Simulation summary

Within DD-PBE0 on HSE06 geometries, an indium-for-tin substitution neighboring an aluminum-for-tin substitution (InSn–AlSn) in rutile tin dioxide (charge -1, spin 1/2, about Cs symmetry, nucleus: Al with 6 O at 1.86 to 2.06 Å, part of the defect, 2.06 Å from the atom with the most spin) (remark: the isotropic part lacks core polarization) is found to have an isotropic ²⁷Al HFCC of -14.2 MHz and a b(²⁷Al) = (A_∥ − A_iso)/2 of 1.00 MHz.

Within DFT-HSE06, a zirconium-for-aluminum substitution neighboring an yttrium-for-aluminum substitution (ZrAl–YAl) in α-alumina (space group R-3c, #167) (charge -1, spin 1, about C1 symmetry, nucleus: Al with 6 O at 1.74 to 2.04 Å, 3.31 Å from the atom with the most spin) (remark: the isotropic part lacks core polarization) is found to have an isotropic ²⁷Al HFCC of 13.8 MHz and a b(²⁷Al) = (A_∥ − A_iso)/2 of 0.78 MHz.

A nitrogen vacancy neighboring a lithium-for-aluminum substitution (VN–LiAl) in wurtzite aluminum nitride (space group P63mc, #186) (charge -2, spin 1/2, about Cs symmetry, nucleus: Al with 3 N at 1.92 to 1.96 Å, 2.99 Å from the atom with the most spin, mean of 2 alike) was studied in DD-PBE0 on HSE06 geometries (remark: the isotropic part lacks core polarization), where its isotropic ²⁷Al HFCC equals 86.1 MHz and its b(²⁷Al) = (A_∥ − A_iso)/2 equals 13.6 MHz.